## cubic Ru [Fm-3m, cubic], in tension along [211], other stresses relaxed
DFT (r2SCAN) results
remark: past the first instability in r2SCAN
spacing of the Ru-Ru neighbours stretched most by the load at 7.5% strain in tension: 2.816 angstrom
spacing of the Ru-Ru neighbours stretched most by the load at 10% strain in tension: 2.865 angstrom
spacing of the Ru-Ru neighbours stretched most by the load at 12.5% strain in tension: 2.914 angstrom
spacing of the Ru-Ru neighbours stretched most by the load at 15% strain in tension: 2.964 angstrom
spacing of the Ru-Ru neighbours stretched most by the load at 17.5% strain in tension: 3.014 angstrom
spacing of the Ru-Ru neighbours stretched most by the load at 19% strain in tension: 3.043 angstrom